Task: estimate the rev-vdW-DF2 result for the reaction CoO(Cp)* → Co(Cp)* + O* on Co(0001) (remark: this method missed its lab check).
Answer: reaction barrier measured from the adsorbed reactant 0.45 eV

Q: What does r²SCAN+rVV10 give for the band of the bend of OH bonded to Si (5 modes per cell) at the reacting site after the step O-H* + MoO2Cl2 → O-MoO2Cl* + HCl on 4H-SiC(0001) surface with each topmost Si atom terminated by one OH group (simulation cell of 1.0 nm²) (remark: an idealized termination; the product may have lower forms)?
A: The harmonic vibrational frequency (intensity-weighted average) is 984 cm^-1 and the ν̃_harm with H replaced by ²H is 730 cm^-1.

Q: What does r2SCAN give for a Ni_{Mg} center in MgZn7Se8 in F-43m, No. 216 (ordered phase of the alloy)?
A: The unpaired-spin count for q = +1 is 3, the unpaired-spin count for q = 0 is 2, the unpaired-spin count for q = -1 is 1, the Ni local moment for q = +1 (PAW sphere) is 1.47 Bohr magnetons, the Ni local moment for q = 0 (PAW sphere) is 1.44 Bohr magnetons and the Ni local moment for q = -1 (PAW sphere) is 0.90 Bohr magnetons.

Q: What does RPBE ΔSCF on r²SCAN+rVV10 geometries give for an O atom (in ClMoO2; bonded to Mo, and to Ag of the surface) of the adsorbed product of the step MoO2Cl2 → MoO2Cl* + Cl* on bare Ag(111) (coverage 0.87 per nm²) (remark: not checked against measurements; the product may have lower forms)?
A: The O 1s binding energy shift relative to O bonded to Mo in gas-phase MoO2Cl2 (work function of the adsorbate-free surface added) is -3.99 eV.